Simulation summary

crystal; symmetry; system; theory; remark; result
aqueous-phase scission of the Si-O linkage by HF2⁻ in the Si(CH3)(OH)2-OSiH3 cluster representing an organosilicate low-κ dielectric; -; with 2 extra explicit water molecules and 1 M etchant, via an associative route; ωB97M-V/SMD//B3LYP-D4; "this method missed its lab check; the change with temperature is unreliable"; "activation free energy at 80 °C (largest rise from the reactants or any earlier minimum) 64.8 kJ/mol; log10 of the pseudo-first-order Eyring rate constant per bond in s⁻¹ at 80 °C and 1 mol/L etchant 3.3"
zinc-blende ZnS(110) with a monolayer of H2S (one per top-layer Zn) that is one-third dissociated to SH and H; -; "Cl atom (bonded to Mo; one of 2 alike) of intact adsorbed MoO2Cl2, θ = 0.82 nm⁻²"; PBEsol ΔSCF on r²SCAN+rVV10 geometries; "its lab check passed, but had no case like this; the surface is metastable, as it has a lower form"; BE(Cl 2p3/2) relative to E_vac of the surface prior to adsorption (single-line experimental calibration) 203.53 eV
TiB2; P6/mmm, hexagonal; N_i, a further low-energy defect structure, 2 B adjacent to the N atom, which lies 1.10 Å from the closest ideal B site; PBEsol on rescaled r²SCAN geometries; not checked against measurements; ΔE vs. r2SCAN ground-state site (N coordinated by 2 B, off-site host B), excl. ZPE 0.09 eV
4H-SiC; -; nearest-neighbor Mg_Si–C_i pair, 4H polytype, charge -2, on the Si site with 4 C at 1.88 to 1.89 Å and the C site with 4 Si at 1.88 to 1.90 Å, atom: Mg with 5 C at 2.06 to 2.18 Å, part of the defect; HSE06 ΔSCF on r²SCAN geometries; "such values missed their lab check, which had only other elements; the frozen core may make Mg's shifts 10 to 20% too large"; Mg 2p XPS chemical shift vs. Mg on the Si site (q = -2) 0.47 eV
InGaZnO4; P2/m, monoclinic; nearest-neighbor Al_Zn–Vac_In pair, ordered cation arrangement, at the In site with 6 O nearest neighbours, mean distance 2.19 Å, net magnetization 1 μB in charge state +1 and 2 μB in charge state 0, metastable structure in charge state +1; DD-r²SCAN; "the same atoms are lower as another defect; may be a broken-symmetry spin state; one charge is never the lowest (negative U); the spin is unsure; the carrier's state changes on the way, so the curve is extrapolated; such barriers missed their lab check, and real ones can be far lower"; Marcus-theory energy barrier to electron capture, initial charge +1 0.40 eV
P-4m2 InAlP2 with 6.8×10²⁰ Si atoms/cm³ occupying 6.25% of the Al positions; -; ordered-alloy model without spin-orbit coupling, periodic arrangement of neutral dopant atoms, undoped bulk r2SCAN cell dimensions; TASK on r²SCAN geometries; "the same calculation in HSE06 missed its lab check; the sampled k-points may miss some valleys"; "optical effective mass of the undoped host with the same number of electrons added in a jellium background 0.472 m₀; unscreened plasma frequency of the undoped host with the same number of electrons in a jellium background 1.41 eV"
alpha-GaN; -; nearest-neighbor Ca_Ga–Si_Ga pair, charge +1, spin 1/2, about C1 symmetry, nucleus: Ga with 4 N at 1.94 to 1.95 Å, 3.38 Å from the atom with the most spin; DD-PBE0 on HSE06 geometries; -; "⁶⁹Ga nuclear quadrupole coupling eQV_zz/h -3.64 MHz; atomic spin population (Voronoi partitioning) -0.002 electrons"
Si-terminated hexagonal MoSi2(10-11) with adsorbed MoBr3; -; -; r²SCAN+rVV10//rev-vdW-DF2; "the same calculation in rev-vdW-DF2 missed its lab check; the surface itself rearranges; some starts fell apart, so it may be short-lived"; "adsorption energy E_ads (negative = bound) -3.96 eV; formation energy referenced to solid Mo and gas-phase HBr and H2 -3.52 eV"